Simulation summary

Compound & Symmetry & Case & Theory & Remark & Energy of formation [eV per atom] & experiment \\
\hline
trigonal AlIn$_{2}$SbAs$_{2}$ & P3m1 & - & r²SCAN & doubtful: it includes the strain energy of another functional's geometry & -0.34 & - \\
cubic ordered Mg$_{0.25}$Zn$_{0.75}$O & Pm$\bar{3}$m & - & WC & - & -1.88 & - \\
monoclinic Ti$_{2}$FeS$_{4}$ & C2/m & - & PBEsol & doubtful: it includes the strain energy of another functional's geometry & -1.26 & - \\
Bi3SbTe6 & Cm & sheet, 1 layer & PBE+D3 & doubtful: it includes the strain energy of another functional's geometry & -0.14 & - \\
orthorhombic YLaO$_{2}$I$_{2}$ & Imma & - & LDA & doubtful: it includes the strain energy of another functional's geometry & -3.16 & - \\
In$_{6}$Te$_{5}$S & - & isolated sheet & LDA & doubtful: it includes the strain energy of another functional's geometry & -0.28 & - \\
rhombohedral GST-124 & - & - & PBE & - & 0.01 & formation enthalpy -79.14 kJ/mol (layered tetradymite-like, 298 K, silver-saturated, extrapolated from 455-505 K, EMF of galvanic cells) \\
rhombohedral Ti$_{4}$CN$_{3}$ & R$\bar{3}$m & - & PET-OMAD-S (machine-learned potential) & - & -1.73 & - \\
monoclinic W$_{2}$MoSe$_{3}$Te$_{3}$ & Cm & - & MS2 & doubtful: it includes the strain energy of another functional's geometry & -0.37 & - \\
KLiTaNbO6 & C2 & - & SevenNet-l3i5 (machine-learned potential) & - & -2.53 & - \\
anticotunnite sodium monosulfide & - & - & LDA & doubtful: it includes the strain energy of another functional's geometry & -1.12 & Na2S (Fm-3m): formation enthalpy -1.26 eV/atom (298 K) \\
monoclinic ordered Sn$_{0.5}$Ge$_{0.5}$C & P2$_{1}$/m & - & PET-OMat-S (machine-learned potential) & - & 0.65 & - \\
Ba3Zn2As4 & C2/m & - & PBE+D3(BJ) & doubtful: it includes the strain energy of another functional's geometry & -0.86 & - \\
Sn7S2Se5 & C2/m & - & PBEsol & - & -0.44 & - \\
PbCd4Se5 & Imm2 & - & r²SCAN & doubtful: it includes the strain energy of another functional's geometry & -0.66 & - \\
orthorhombic LaLuB$_{8}$ & Pmc2$_{1}$ & - & PBEsol & - & -0.58 & - \\